DFT results

formula, case, functional, remark, result
non-polar orthorhombic (Pbcn) HfO2 with Te on 3.12% of the cation sites, "stress-free, one quasi-random Hf31TeO64 cell", HSE06 on r2SCAN+rVV10 geometries, not checked against measurements, theoretical band gap Eg (counting any defect levels) 4.7 eV
rutile TiO2, "(101) film at -1% biaxial strain, space group P21/c", G0W0@PBEsol on r2SCAN+rVV10 geometries, not checked against measurements, theoretical band gap Eg 3.5 eV